Simulation summary

At the DFT (r2SCAN) level, YCuSi2 (space group P21/m) shows a Bader volume averaged over Y sites of 15.2 Å^3, a Bader volume averaged over Cu sites of 14.7 Å^3 and a Bader volume averaged over Si sites of 18.7 Å^3.

At the r2SCAN+rVV10 level, Rb2MnSe2 (space group Ibam) shows a Bader volume averaged over Rb sites of 30.0 Å^3, a Bader volume averaged over Mn sites of 14.1 Å^3 and a Bader volume averaged over Se sites of 43.3 Å^3.

At the r2SCAN+rVV10 level, CsMgSbTe3 (space group Cmc2_1) shows a Bader volume averaged over Cs sites of 40.1 Å^3, a Bader volume averaged over Mg sites of 7.4 Å^3, a Bader volume averaged over Sb sites of 25.7 Å^3 and a Bader volume averaged over Te sites of 49.9 Å^3.

According to DFT (r2SCAN), rock-salt YbO has a Bader volume averaged over Yb sites of 14.1 Å^3 and a Bader volume averaged over O sites of 13.1 Å^3.

At the r2SCAN+rVV10 level, C8H18Cd2Cl4N2O6 (space group P2_1/c) shows a Bader volume averaged over N sites of 8.5 Å^3, a Bader volume averaged over H sites of 4.4 Å^3, a Bader volume averaged over Cd sites of 15.1 Å^3, a Bader volume averaged over C sites of 7.2 Å^3, a Bader volume averaged over O sites of 16.3 Å^3 and a Bader volume averaged over Cl sites of 31.0 Å^3.

At the r2SCAN+rVV10 level, Sr4GaSb4 (space group P42/nmc) shows a Bader volume averaged over Sr sites of 21.4 Å^3, a Bader volume averaged over Ga sites of 18.5 Å^3 and a Bader volume averaged over Sb sites of 51.4 Å^3.

At the DFT (r2SCAN) level, CuGa5 (space group P2_1/m) shows a Bader volume averaged over Cu sites of 14.2 Å^3 and a Bader volume averaged over Ga sites of 18.0 Å^3.

At the DFT (r2SCAN) level, Sc6CuAs2 (space group P-62m) shows a Bader volume averaged over Sc sites of 13.9 Å^3, a Bader volume averaged over Cu sites of 32.4 Å^3 and a Bader volume averaged over As sites of 32.5 Å^3.